Calculated properties

KBiHf2O6 (Amm2), pressure: 5 GPa; GGA-PBEsol; lattice constant a 8.156 Å; lattice constant b 5.697 Å; lattice constant c 5.808 Å; density 8.628 g/cm³; mean distance to the nearest neighbour 2.113 Å; shortest distance from Hf to its first shell of neighbours 1.996 Å
ZnIn2O4 (Pnma), pressure: 3 GPa; GGA-PBEsol; lattice constant a 10.41 Å; lattice constant b 3.261 Å; lattice constant c 10.34 Å; density 6.796 g/cm³; mean distance to the nearest neighbour 1.993 Å; shortest distance from O to its first shell of neighbours 1.852 Å